baddeleyite-type hafnium oxide, S_O–La_Hf complex, charge -1, on the O site with 3 Hf at 2.04 to 2.14 Å by r²SCAN (remark: such values missed their lab check, which had only other elements; the frozen core may make Hf's shifts 10 to 20% too large) => Hf 4f XPS binding energy shift from the pristine host (initial-state approximation, one atom 2.7 Å away from the defect center) -0.30 eV, Hf 4f XPS binding energy shift from the pristine host (initial-state approximation, one atom 2.8 Å away from the defect center) -0.28 eV, Hf 4f XPS binding energy shift from the pristine host (initial-state approximation, one atom 4.0 Å away from the defect center) -0.15 eV